DFT results

DFT (PBEsol) gives a thin (110)-oriented layer of AuLa3Rh (~12 Å thick, indexed on the ordered crystal's axes, outermost La replaced by Ce) a net magnetic moment μ of 0.2 μB per atom.
DFT (PBEsol) predicts that a KPrTe4(100) slab (space group P4/nbm, No. 125) (10.2 Å thick film) has a net magnetic moment μ of 0.3 μB per atom.
DFT (r2SCAN) predicts that Mg3CoF8 (space group C2/m) has a net magnetic moment μ of 0.2 μB per atom.
HSEsol predicts that AgAuMn (space group I4mm, No. 107) has a net magnetic moment μ of 1.4 μB per atom.
hybrid DFT (HSE06) predicts that MnIrCoAl (space group F-43m) has a net magnetic moment μ of 1.2 μB per atom.
HSE12s gives a K2NiF4-type O4Sr2V(100) slab (9.4 Å thick film) a net magnetic moment μ of 0.1 μB per atom.
DFT (LDA) predicts that a 2D sheet of HfS6VZr (space group P312, No. 149) (number of layers: 2) has a net magnetic moment μ of 0.1 μB per atom.
DFT (PBEsol) predicts that AlAuCuMn (space group F-43m, No. 216) has a net magnetic moment μ of 0.9 μB per atom.